DFT results

r²SCAN+rVV10 gives (Ca, W)-codoped t-HfO2 (P42/nmc) with dopants on 6.25% and 6.25% of cation sites, respectively (unstressed, disorder represented by a single Hf28Ca2W2O64 quasirandom cell) (remark: the tetragonal cell is distorted, and is tetragonal only on average) a mean BEC of Ca of 2.53 e, a mean BEC of Hf of 5.28 e, a mean BEC of W of 6.76 e and a mean BEC of O of -2.60 e. PBEsol on rescaled r²SCAN geometries gives the Ti_Mo-B_i pair in cubic Mo (Im-3m, cubic) (supercell of 108 sites, pair distance 1.98 Å, 4 shared host neighbours, B with 5 neighbouring Mo) (remark: not checked against measurements; the interaction reaches far, so further shells and periodic images may matter) a binding energy (positive for attraction) of 0.079 eV. r²SCAN ΔSCF on r²SCAN+rVV10 geometries gives a C atom (bonded to 3 H and N; one of 2 alike) of intact adsorbed SiMe3(NMe2) on clean Cu2O(111) slab (adsorbed at a surface density of 0.81 × 10¹⁴ per cm²) (remark: not checked against measurements; another termination may be more stable; the surface is metastable, as it has a lower form) an E_B(C 1s) − E_B(C 1s of C bonded to 3 H and one N in SiMe3(NMe2) gas) of -0.20 eV, an initial-state contribution to the C 1s core-level shift relative to C bonded to 3 H and N in gas-phase SiMe3(NMe2) of 1.49 eV and a core-hole screening contribution to the C 1s BE shift with respect to C bonded to 3 H and one N in the free Me3SiNMe2 molecule of -1.69 eV. hybrid DFT (HSE06) gives an As dangling bond (backed by two Ga and one In) with O in place of the As near the interface of Al2O3 on In0.5Ga0.5As(110) (interface 2: lower (110) face of In0.5Ga0.5As abutting Al2O3, 1.0 Å into In0.5Ga0.5As) (remark: one site in one model; the defect moves or rebonds away from this site; a nearby site is lower; a lower state of another sort isn't counted; includes a wider rearrangement of the stack; this method missed its lab check) a thermodynamic charge-state transition energy (0/-2) from the valence band top of In0.5Ga0.5As of 0.32 eV. PBEsol ΔSCF on r²SCAN+rVV10 geometries gives an N atom (bonded to H, C and Si, and to Zr of the surface) of intact adsorbed SiH2(NHtBu)2 on clean monoclinic ZrO2(-111) slab (adsorbed at a surface density of 0.75 × 10¹⁴ per cm²) (remark: not checked against measurements) a core-level N 1s binding-energy shift (relative to N bonded to H, C and Si in gaseous SiH2(NHtBu)2) of -0.01 eV. PBEsol ΔSCF on r²SCAN+rVV10 geometries predicts that a C atom (bonded to O and Mo; C-O 1.14 Å, C-Mo 2.06 Å; one of 2 alike) of intact adsorbed Mo(CO)6 on clean AlN(10-10) slab (adsorbed at a surface density of 1.08 × 10¹⁴ per cm²) (remark: its lab check passed, but had no case like this; a bond of the surface opens) has a C 1s BE (vs. E_vac of the adsorbate-free surface, one-point calibration to experiment) of 290.70 eV. PBEsol on r²SCAN+rVV10 geometries predicts that a free-standing (-111) film of 6 cation layers cut from monoclinic (P21/c) HfO2 (with 2 H2O taken up on each face, doped with 1 Al for Hf and 1 interstitial H per 44 Å² cell, dopants in the outermost cation layer) (remark: the same calculation in r2SCAN+rVV10 missed its lab check) has a segregation energy E_seg relative to the slab centre (negative = favourable) of -0.701 eV per Al. PBEsol on r²SCAN geometries predicts that the Ga_N defect in tetragonal Ta4N3 (I4/mmm, tetragonal) (ordered-vacancy NaCl-type structure, most stable of the symmetry-inequivalent sites) (remark: not checked against measurements) has a defect formation energy of dissolved Ga, chemical potentials set by bulk Ga and N2 of 6.70 eV.